tetragonal Co3Ni2Si10 (I4/mmm), point defect Zn_Si (site 1 of 3), dopant: Zn, 10% | DFT-LDA | DOS near E_F (about ±0.4 eV): 0.348 states/eV per atom
orthorhombic Ca3CrN3 (Cmcm) | DFT (PBEsol) | DOS near E_F (about ±0.4 eV): 0.422 states/eV per atom | spin polarization ratio near the Fermi energy: 28.51 %
tetragonal Ge2Zr3 (P4/mbm), neutral point defect v_Ge, supercell of 30 atoms | HSE06 hybrid DFT | DOS near E_F (about ±0.4 eV): 0.636 states/eV per atom
monoclinic C5Nb2Ta4 (C2/m), point defect Cl_C (site 3 of 3), dopant: Cl, 20% | HSE06 hybrid DFT | DOS near E_F (about ±0.4 eV): 0.321 states/eV per atom
RuZn6 (Fm-3m) | DFT (PBEsol) | DOS near E_F (about ±0.4 eV): 0.345 states/eV per atom | G_H: 56.42 GPa | E_VRH: 146.8 GPa | elastic tensor component C11: 165.4 GPa | elastic tensor component C12: 101.5 GPa | elastic tensor component C44: 82.50 GPa
monoclinic Al4LaSc (C2/m), neutral point defect v_Sc, supercell of 36 atoms | HSE03+SOC | DOS near E_F (about ±0.4 eV): 0.469 states/eV per atom
MgAu5As (P4/mmm), neutral Au vacancy (10-fold site), 28-atom cell | mBEEF | DOS near E_F (about ±0.4 eV): 0.363 states/eV per atom
4Hb-Se2Ta (P63/mmc) | r2SCAN meta-GGA | DOS near E_F (about ±0.4 eV): 0.527 states/eV per atom
trigonal C2Hf2NZr (P3m1), point defect Mo_Hf (next to 3 C and 3 N), sublattice concentration 1/8 | BEEF-vdW | DOS near E_F (about ±0.4 eV): 0.261 states/eV per atom
Ru6GeSi5 (Pmmm) | MS-B86bl | DOS near E_F (about ±0.4 eV): 0.152 states/eV per atom
orthorhombic CHf3N5Zr3 (Pmm2), neutral point defect Hf_Zr (site 3 of 3), supercell of 24 atoms | BEEF-vdW | DOS near E_F (about ±0.4 eV): 0.278 states/eV per atom
orthorhombic Ag3La4Pd (Pmm2), neutral point defect La_i, supercell of 32 atoms | r2SCAN+SOC | DOS near E_F (about ±0.4 eV): 0.919 states/eV per atom
tetragonal Ag3Sc4Zr (P4/mmm), neutral point defect v_Zr, supercell of 32 atoms | DFT (PBEsol) | DOS near E_F (about ±0.4 eV): 1.177 states/eV per atom
tetragonal CoPTa4 (P4/mcc), neutral point defect H_i, supercell of 24 atoms | BLYP | DOS near E_F (about ±0.4 eV): 0.719 states/eV per atom
Hf5GaSb3 (P63/mcm), Sn substituting for Sb, 1 in 12 | HSEsol | DOS near E_F (about ±0.4 eV): 0.313 states/eV per atom
orthorhombic AgAu4Pt (Cmmm), neutral point defect Au_Pt, supercell of 36 atoms | SOGGA | DOS near E_F (about ±0.4 eV): 0.309 states/eV per atom
Pt5AlSi (P4/mmm), Cd substituting for Al, 1 in 4 | SOGGA11 | DOS near E_F (about ±0.4 eV): 0.489 states/eV per atom
hexagonal As4CaPd6 (P-6m2), point defect Zn_As (9-fold site), sublattice concentration 1/12 | r2SCAN+SOC | DOS near E_F (about ±0.4 eV): 0.454 states/eV per atom
orthorhombic Ge6Hf2Ta (C222), neutral point defect v_Ge (next to 5 Ge, 4 Hf and 1 Ta), supercell of 36 atoms | HISS | DOS near E_F (about ±0.4 eV): 0.292 states/eV per atom
C14 Co2Ta (P63/mmc), point defect Mn_Ta, sublattice concentration 1/12 | HSE06 hybrid DFT | DOS near E_F (about ±0.4 eV): 0.406 states/eV per atom | spin polarization ratio near the Fermi energy: 13.45 % | net spin magnetisation per cell: 58.69 μ_B | maximum local spin moment: 4.158 μ_B
NbMo5W (Pm) | optB88-vdW | DOS near E_F (about ±0.4 eV): 0.568 states/eV per atom
hexagonal Ag3ScZn2 (P63/mmc) | r2SCAN meta-GGA | DOS near E_F (about ±0.4 eV): 0.482 states/eV per atom
tetragonal Hf4Ni3P8 (P-4m2), point defect Se_P (site 3 of 4), dopant: Se, 12.5% | r2SCAN meta-GGA | DOS near E_F (about ±0.4 eV): 0.369 states/eV per atom
monoclinic In5Te8Zn (C2), neutral point defect F_i, supercell of 28 atoms | HSE06 hybrid DFT | DOS near E_F (about ±0.4 eV): 0.247 states/eV per atom